{"formula": "Sr₂CaRuO₆", "sg": "I4/m, #87", "xc": "DFT-LDA", "formation enthalpy [eV per atom]": -2.53}
{"formula": "Zr2CoNi", "sg": "Amm2", "xc": "GAM", "formation enthalpy [eV per atom]": -0.18}
{"formula": "Ga₅N₄P", "sg": "I4̄m2, #119", "case": "+1% biaxial strain in the (001) plane", "xc": "r2SCAN meta-GGA", "strain perpendicular to the (001) plane [%]": -1.173}
{"formula": "Ni2Fe", "sg": "P2/m", "case": "+5.4% shear strain between [010] and [001]", "xc": "PBEsol+DMFT", "calculated electronic band gap [eV]": 0.00}